According to MEAM (force field), Cr2Fe [P-3m1] has an E − E(Fmmm) of 21.73 meV per atom.